Compound  Symmetry  Case  Method  Remark  Result
Si0.5Ge0.5(100)-(2×1), with one H on each dimer atom  -  etch step (*Ge)(*GeH)(*Si)Si(OH) + H2O(g) → (*GeH)(*Si)Si(OH)2 + *GeH (H2O breaking the Si-Ge back bond), at the Si that starts bonded to O at 1.66, Si at 2.36, Ge at 2.40 and Ge at 2.47 Å, whose 2.40 Å bond breaks, 1.22 nm² cell  r2SCAN+rVV10  one random arrangement of the alloy  change in zero-point energy from the adsorbed reactant to the transition state -0.05 eV; ZPE(TS) − ZPE(separated reactants) 0.03 eV; zero-point energy term in the adsorption energy of the pre-reaction complex 0.08 eV; ZPE correction to the reaction energy (separated reactants → product) 0.02 eV
HfSn  P213  r²SCAN geometry  DFT-HSE06  the lattice has imaginary phonons at 295 K in one or more functionals  ballistic conductance per unit area across the (001) plane 0.469 ×10¹⁵ S/m²; ballistic conductance per unit area across the (110) plane 0.474 ×10¹⁵ S/m²; ballistic conductance per unit area across the (111) plane 0.478 ×10¹⁵ S/m²
gas-phase fragmentation of Si(OSiH3) into atomic silicon and SiH3O  -  -  CCSD(T)//ωB97X-D3(BJ)  not checked against measurements  bond dissociation energy (BDE) at 0 K 5.23 eV
amorphous Al2O3 with 7.2 OH per nm²  -  full inhibitor layer of isopropanol (bound by iPrOH + OH* → C3H7O* + H2O), 1.11 nm² cell, 3.6 molecules per nm²  r2SCAN+rVV10  one patch of a glass that a learned potential made; the slab has a lower form  mean d(O-Al) of the bonds to the surface 1.80 Å; mean net Bader charge of the largest adsorbed fragment per molecule -0.85 e; change in cell dipole moment relative to the uninhibited surface, positive with the positive end outward 0.07 e Å
unpassivated, adsorbate-free Si(001) surface, 2×1  -  reaction SiH3CH3(g) → SiH2CH3* + H* (dissociative adsorption) at neighbouring atoms of two dimers in one row (bare Si and bare Si), 2.36 nm² slab cell  r2SCAN+rVV10  not checked against measurements; a state with two lone dangling bonds may have a lower, spin-polarized form  overall reaction energy, from the separated reactants to the product -2.19 eV
gas-phase reaction cyclo[C(CH3)(SiCl3)CHCHCHCH] → cyclo[C(CH2)CHCHCHCH] + SiHCl3  -  -  rev-vdW-DF2//PBE0-D3(BJ)  not checked against measurements  molar reaction enthalpy at 298 K 120.2 kJ mol⁻¹
monoclinic (P21/c) Hf0.5Zr0.5O2 with Nb on 12.5% of the cation sites and N on 6.25% of the anion sites  -  stress-free, one quasi-random Hf14Zr14Nb4O60N4 cell  DFT-PBEsol  not checked against measurements  energy relative to the polar orthorhombic Pca2_1 phase -67.8 meV per formula unit
second transition state in the aqueous cleavage of the Si-O bond of Si(OH)2F-OSiH3 (a cluster model of SiO2) by OH⁻ with N(CH3)4⁺  -  3 further explicit waters, etchant at 1 mol/L, its parts already together, associative path; at this point: Si-O breaks  B3LYP-D4/C-PCM  -  Si(central)–O(leaving) bond length 2.346 Å; imaginary frequency magnitude 141 cm^-1
dissociation of adsorbed Al(N(CH3)2)(Cp) into adsorbed Al(Cp) and N(CH3)2 fragments on the Al/Rh-terminated RhAl(110) surface  -  -  RPBE//rev-vdW-DF2  this method puts whole depositions too far uphill  surface reaction energy ΔE, each adsorbate in its own cell -0.17 eV
gas-phase dissociative electron attachment e⁻ + InMe2(NEtMe) → InMe2 + NEtMe⁻  -  -  B2GP-PLYP-D3(BJ)//ωB97X-D3(BJ)  not checked against measurements  thermochemical threshold at 0 K 2.14 eV
carbon-doped oxide (SiCOH) with two CH3 for every three Si (amorphous Si27C18O45H54 model)  -  reaction Si-CH3 + HF → Si-F + CH4 of one molecule with one Si-CH3 bond, attack at the Si of one SiO3C1 unit, 1.83 Å bond taken as typical, leaving C attached to 3 H and 1 Si at 108°, 111° and 113° to this bond  r2SCAN+rVV10  barely checked against measurements; the glass is a bond-switching model; probably about 0.2 eV too low, to judge by coupled cluster on molecules  transition-state energy relative to the gas-phase molecule and pristine glass 1.40 eV; activation barrier ΔE‡ referenced to the molecule's most stable precursor state at the bond 1.82 eV
gas-phase reaction SiClF3 → SiF3 + Cl  -  -  ωB97M(2)//PBE0-D3(BJ)  -  molar reaction enthalpy at 298 K 489.2 kJ mol⁻¹